Calculated properties

Rh3CuZn2 (Cmmm) by r²SCAN+SOC -> computed band gap 0.00 eV